Computed values

compound, case, method, partial charge on B from IAO population analysis [e], mean IAO partial charge on the F ligands [e], partial charge on the hydroxide ligand from intrinsic atomic orbital analysis [e], aqua ligand charge (IAO) [e], IAO charge on the most positive H [e]
aqueous [BF2(OH)(H2O)], "tetrahedral, singlet", ωB97M-V/SMD//B3LYP-D4 with no outer waters, 1.08, -0.51, -0.39, 0.33, 0.463